Simulation summary

Q: What does PBEsol on r2SCAN geometries give for Hf-site Pd (PdHf) in hafnium(III) nitride (HfN) (Fm-3m) (rich limits from the elemental reference phases or the onset of spontaneous vacancy formation, neglecting secondary compound phases) (remark: not checked against measurements)?
A: The solution energy (Hf-rich, Pd from bulk Pd) is 3.83 eV and the solution energy (N-rich, Pd from bulk Pd) is 1.93 eV.

Q: What does RPBE//rev-vdW-DF2 give for MeCpH adsorbed on Ir(100) (MeCpH: 1-methylcyclopentadiene) (remark: the same calculation in rev-vdW-DF2 missed its lab check)?
A: The adsorption energy (negative if bound) is -1.39 eV and the formation energy (against CH4(g) and H2(g)) is 5.74 eV.

Task: estimate the LAK on r2SCAN geometries result for an O atom (bonded to 2 Ga and 1 Zn; 2.94 Å from the defect) at interstitial H (charge -1; as H on metal; nearest metals Ga at 1.5 Å, Ga at 3.3 Å, Zn at 3.3 Å, Ga at 3.3 Å and Ga at 3.4 Å) in amorphous gallium-zinc oxide (2:1 Ga:Zn) (remark: such values missed their lab check; a learned potential made the glass; usually not the lowest form at this charge; includes a lasting rearrangement of the glass).
Answer: quadrupole coupling C_Q of ¹⁷O 5.32 MHz

Q: What does PBE0-D3(BJ)/SMD//B3LYP-D4 give for Ti-O bond breaking by aqueous H2O2 in the TiF3-OSi(OH)3 cluster model of Ti silicate without splitting the etchant's O-O bond (explicit solvation by 3 further H2O, 1 mol dm⁻³ etchant, mechanism in which the metal first coordinates the new ligand) (remark: this method missed its lab check; the metal has fewer neighbors than in many solids, so may react far more easily than its film; the metal may hold too few waters; ωB97M-V's barriers on metals are below measured ones; forms with a further bridge, which can be much lower, were left out)?
A: The Gibbs energy barrier at 25 °C (largest rise from the reactants or any minimum reached first) is 24.8 kJ/mol and the log10 of the Eyring rate per bond in s⁻¹ (25 °C, 1 mol/L of etchant) is 8.5.

Q: What does transition-state theory on r2SCAN+rVV10 give for the reaction Si-C + HBr → Si-Br + H-C of one molecule with one Si-C bond in amorphous Si40C44H60 (SiC:H, [H] = 42 at.%) (a single bond of length 1.9 Å selected for low TS energy, target Si bound to 4 C, departing C bound to 4 Si at 84°, 104° and 136° from the bond) (remark: not checked against measurements; the glass is a bond-switching model; may be several orders of magnitude too high; the highest of 2 saddles; the molecule is no longer intact at the start; rough, as the saddle's unstable mode wasn't resolved; no tunnelling or back reaction)?
A: The log10 of the rate constant in s⁻¹ (once the molecule is beside the bond, 25 °C) is 2.8.

Task: estimate the HSE06 result for Hf-site Sc next to Hf-site Ta (ScHf–TaHf) in monoclinic hafnium dioxide (P21/c) (charge +1, spin 1/2, about C1 symmetry, nucleus: Sc with 7 O at 2.05 to 2.31 Å, part of the defect, 2.19 Å from the atom with the most spin) (remark: transition-metal guests' couplings missed their lab check).
Answer: principal ⁴⁵Sc hyperfine value (smallest in size) -11.6 MHz, principal ⁴⁵Sc hyperfine value (middle in size) -12.0 MHz, principal ⁴⁵Sc hyperfine value (largest in size) -12.7 MHz and core-polarization part of the isotropic ⁴⁵Sc hyperfine coupling 1.40 MHz

Task: estimate the harmonic transition-state theory on RPBE//rev-vdW-DF2 result for the dissociation (CH3)2NNH2* → CH3N(CH2)NH2* + H* on the Mo(110) surface precovered with 1.1 toluene molecules per nm² (cell cross-section 1.75 nm^2) (remark: any barrier to entering the layer is left out; may be too fast, as any rise to the separated fragments isn't counted).
Answer: log10 of the reaction probability per collision from the gas (300 °C, if the layer doesn't block it) -7.1

Task: estimate the r²SCAN result for N-site F next to the H interstitial (F_N–H_i) in gallium mononitride (GaN) (total magnetization (μB): 0 for q = +3, 1 for q = +2) (remark: one charge is never the lowest (negative U); the pair isn't bound at some charges; such values missed their lab check).
Answer: relaxation energy (charge +3, from the geometry of charge +2) 1.16 eV

Task: estimate the LAK on r2SCAN geometries result for a Ga atom (bonded to 4 O; 3.14 Å from the defect) at an O vacancy holding one H (charge -1; as H on metal; the missing O was bonded to 1 In and 3 Ga; nearest metals Ga at 1.8 Å, Ga at 2.0 Å, In at 2.5 Å, Ga at 2.5 Å and Ga at 3.1 Å) in amorphous 1:4:1 indium-gallium-zinc oxide (remark: such values missed their lab check; a learned potential made the glass; metals trap two of the electrons, and in HSE06 such forms are almost never as stable as charge +1).
Answer: quadrupole coupling C_Q of ⁷¹Ga 22.6 MHz

Q: What does HISS give for P vacancy near the interface of coherently strained In0.5Ga0.5P on GaAs(001) (6.3 angstroms inside the In0.5Ga0.5P from interface 1, at a site with 2 Ga and 2 In bonds) (remark: one site in one model; the same calculation in HSE06 missed its lab check)?
A: The transition level above valence band of GaAs (+1/-1) is 1.12 eV.

Task: estimate the HSE06 result for a Ge dangling bond (backed by two Ge and one Si) with B in place of the Ge near the interface of SiO2 on relaxed Si0.25Ge0.75(001) (0.5 Å into the Si0.25Ge0.75 from interface 2) (remark: one site in one model).
Answer: net spin moment (charge state +2) 0.00 μB, length of the B atom's shortest bond, to Ge (charge state +2) 1.999 Å and intrinsic atomic orbital (IAO) charge of the B atom (charge state +2) -0.06 e

Task: estimate the r2SCAN+rVV10 result for a t-Hf0.5Zr0.5O2 (001) slab in vacuum (P42/nmc, 6 cation layers) (indices in the a, b, c = 3.6, 3.6, 5.2 Å setting, Hf/Zr alternating plane by plane, after adsorption of 2 H2O per side per 26 Å² cell) (remark: not checked against measurements; it may have no barrier to the lower form; only metastable).
Answer: energy above the lowest structure found for this film 55 meV per cation

Q: What does optB88-vdW//rev-vdW-DF2 give for the reaction Rh(EtCp)(cod)* → Rh(cyclo[CH2CH2CHCHCH2CHCHCH])(EtCp)* + H* on Rh(111) precovered with 10.2 H per nm² (1.57 nm² cell, cod: 1,5-cyclooctadiene) (remark: the same calculation in rev-vdW-DF2 missed its lab check on clean surfaces' barriers)?
A: The activation barrier from the adsorbed reactant is 0.59 eV and the energy of the transition state less that on the clean surface, both relative to the gas is 0.06 eV.

Task: estimate the r²SCAN result for Na on Al's site at the threading mixed (a+c) dislocation in aluminium nitride (AlN) (P63mc) (1/3⟨11-23⟩(1-100) slip system, dislocation line along [0001], lowest-energy core configuration found, 1 defect per 10.0 Å of dislocation length) (remark: this method missed its lab check in Si; may not be converged with the cell's size).
Answer: binding energy to the dislocation (positive if they attract, Fermi level 0.9 eV above the valence band) 4.42 eV and binding energy to the dislocation (positive if they attract, Fermi level 3.58 eV above the valence band) 2.85 eV

Q: What does LAK on r2SCAN geometries give for an O atom (bonded to 1 In, 1 Ga and 2 Zn at 1.84 to 2.21 Å) in amorphous In-Ga-Zn oxide (In:Ga:Zn = 2:1:2) (defect-free, quenched sample 6) (remark: such values missed their lab check; a learned potential made the glass)?
A: The quadrupole coupling C_Q of ¹⁷O is -2.17 MHz.

Q: What does HSE06 on r2SCAN geometries give for an O atom (bonded to 3 In; 3.29 Å from the defect) at an O vacancy holding one H (charge +1; as H on metal; the missing O was bonded to 1 In and 2 Ga; nearest metals Ga at 1.9 Å, Ga at 2.2 Å, In at 2.8 Å, In at 3.4 Å and In at 3.5 Å) in amorphous 3:1:1 indium-gallium-zinc oxide (remark: such values missed their lab check; a learned potential made the glass)?
A: The quadrupole coupling C_Q of ¹⁷O is 4.98 MHz.